DFT results

Crystal	Space group	System	Theory	Strain perpendicular to the (0001) plane [%]
trigonal PbSbAsO$_6$	No. 163	under biaxial strain of -2.4% in the (0001) plane	GGA-PBEsol	2.570
rhombohedral GeBiGaTe$_4$	No. 160	under biaxial strain of -1% in the (0001) plane	rev-vdW-DF2	1.185
Bi8Te9	R-3m	+2% biaxial strain in the (0001) plane	r2SCAN+D3(BJ)	-2.386
rhombohedral ScNbC$_2$	No. 166	under biaxial strain of -0.5% in the (0001) plane	GGA-PBEsol	0.311